Calculations on ZnPb5Se6 (space group C2/m) with r²SCAN yield a hole mass (harmonic mean over directions) of 0.345 m_e. With TASK, we obtain for vacancy-ordered double perovskite Rb2SeBr6 a hole mass (harmonic mean over directions) of 2.252 m_e. Calculations on Cd3Mg3S4Se2 (space group P3m1) (under biaxial strain of +3% in the (0001) plane) with GGA-PBEsol yield a hole mass (harmonic mean over directions) of 0.481 m_e, an energy relative to the unstrained cell of 11.15 meV/atom and a mean in-plane stress, positive in tension of 2.414 GPa. With GGA-PBEsol, we obtain for Fr5BrClI3 (space group P1) (P1 ordered phase, 40% dissimilar pairs) (remark: doubtful) a hole mass (harmonic mean over directions) of 1.847 m_e. With LDA (VWN), we obtain for SbOBr (space group P4/nmm) (under biaxial strain of +3% in the (001) plane) a hole mass (harmonic mean over directions) of 0.815 m_e. With DFT-LDA, we obtain for AuAgN2O6 (space group P2) (at p = 8 GPa) a hole mass (harmonic mean over directions) of 1.338 m_e. With r²SCAN, we obtain for ordered W0.75Mo0.25O3 (space group I4mm) (at p = 9 GPa) (remark: doubtful) a hole mass (harmonic mean over directions) of 1.581 m_e. With EV93, we obtain for TiZr3S4Se4 (space group P3m1) a hole mass (harmonic mean over directions) of 0.309 m_e.